Calculated properties

Calculations on a cubic ZrRu(110)/body-centered tetragonal In(001) stack, coincidence cell 4 with r2SCAN+rVV10 yield a work of separation (WoS) of 2.52 J/m², a minimum interfacial distance of 2.74 Å and a junction contact potential of 0.255 eV.
With r2SCAN+rVV10, we obtain for an orthorhombic RuP2(101)/tetragonal ZrO2(001) stack a work of separation (WoS) of 1.28 J/m², a minimum interfacial distance of 1.69 Å and an interfacial dipole shift of 0.455 eV.
Calculations on C2/c PrNbO4(110) on Fd-3m Ge(111), fit 2 with r2SCAN+rVV10 yield a work of separation (WoS) of 1.01 J/m², a minimum interfacial distance of 1.86 Å and an interfacial dipole shift of -1.64 eV.
With r2SCAN+rVV10, we obtain for an α-Zn2SiO4(21-31)/rhombohedral SnSb2Te4(0001) stack a work of separation (WoS) of 0.446 J/m², a minimum interfacial distance of 2.65 Å and an interfacial dipole shift of 0.984 eV.